First-principles data

Within r2SCAN+rVV10, Th₂BaP₃ [No. 194] is found to have a volume per atom of 27.9 A^3/atom.

CeTl₂O₂F₂ [No. 139] was studied in r²SCAN, where its volume per atom equals 19.7 A^3/atom.

CsTlSe [P4/nmm] was studied in r2SCAN+rVV10, where its volume per atom equals 37.5 A^3/atom.

Within r2SCAN+U, WInOF₂ [No. 123] is found to have a volume per atom of 15.0 A^3/atom.